crystal, symmetry, functional, remark, ΔE_mix vs. P3m1 Hg₃STe₂ and P3m1 Zn₃STe₂ [meV atom⁻¹]
Zn4Hg5S3Te6, P1, rSCAN, doubtful: it includes the strain energy of another functional's geometry, 11.28